Computed values

crystal & case & functional & lattice parameter a [angstrom] & cell parameter along the b axis [angstrom] & mean nearest-neighbour (NN) spacing [angstrom] & thickness excluding van der Waals radii [angstrom] & avg. distance from Sb to its 3 NNs [angstrom] \\
\hline
Bi$_2$Sb$_2$S$_3$Te$_3$ & 2D slab & DFT-PBE & 4.165 & 7.241 & 2.804 & 7.399 & 2.691 \\